- Ag4IClBr2 (I-4): DFT-PBEsol elastic stiffness c13 34.63 GPa, elastic stiffness c33 38.24 GPa, elastic stiffness c44 6.52 GPa, isotropic Poisson ratio (VRH) 0.445, isotropic aggregate VP 2.786 km s⁻¹, polycrystalline transverse sound velocity 0.881 km s⁻¹
- SrPtTeO₆ (P312), biaxially strained by -3% in the (0001) plane: vdW-DF3-opt1 strain energy Es 21.27 meV/atom, direction-averaged in-plane stress σip (positive for tension) -7.952 GPa
- MgZnO2 (P-4m2): AFQMC E_coh per atom 4.414 eV per atom
- Sn₅Si₃ (Pm): DFT-r2SCAN minimum optical phonon frequency ω_min at the Γ point (imaginary modes negative) 34.31 cm⁻¹